Crystal & Case & Functional & Remark & Result \\
\hline
α-quartz SiO2(0001) surface with 9.7 geminal silanols/nm² & band of the O-H stretch of hydrogen-bonded OH bonded to Hf and Si (one mode per cell) at the reacting site after the step O-H* + HfCl4 → O-HfCl3* + HCl, A_cell = 1.4 nm² & PBEsol & such values missed their lab check in r2SCAN+rVV10; the product may have lower forms & harm. freq. 3020 1/cm \\
amorphous In-Ga-O with In:Ga = 1:2 & In atom (bonded to 6 O; to 5 O without the defect; 2.47 Å from the defect) at an O vacancy holding two H (charge +2; as one H on metal and a hydroxyl; the missing O was bonded to 1 In and 2 Ga; nearest metals Ga at 1.9 Å, In at 2.2 Å, Ga at 2.5 Å, Ga at 2.8 Å and Ga at 3.6 Å) & r²SCAN & not checked against measurements; a learned potential made the glass; without the cell's charged background, about 0.2 eV higher per unit of positive charge; with the core hole its sign may differ & initial-state In 1s core-level binding energy shift relative to the In average in the defect-free film 0.22 eV; In 1s binding energy shift in the initial-state approximation, relative to the same atom without the defect 0.21 eV \\
adsorbate-free GaAs(110) & reaction SiH3(NiPr2) → SiH3* + NiPr2* (dissociative adsorption), lateral cell area of 1.35 nm² & transition-state theory on rev-vdW-DF2//r²SCAN+rVV10 & r2SCAN+rVV10 missed its lab check on barriers; a higher saddle may lie on the way & lg(k/s⁻¹), adsorbed state → TS, at 100 °C -6.6; lg(k/s⁻¹), adsorbed state → TS, at 200 °C -2.5; lg(k/s⁻¹), adsorbed state → TS, at 300 °C 0.1; lg(k/s⁻¹), adsorbed state → TS, at 400 °C 2.0 \\
Si3N4 on polar Al0.25Ga0.75N surfaces & Ga atom (bonded to 4 N at 1.92 to 1.95 Å; 2.2 Å from the defect's centre; 6.0 Å into the Al0.25Ga0.75N from the interface at the metal face (0001) of Al0.25Ga0.75N) at interstitial H (charge +1; 3.9 Å into the Al0.25Ga0.75N from the interface at the metal face (0001) of Al0.25Ga0.75N) in a stack & HSE06 ΔSCF & atoms' shifts narrowly missed their lab check; one small model of the interface & Ga 2p core-level shift relative to the same atom in the defect-free structure 0.44 eV \\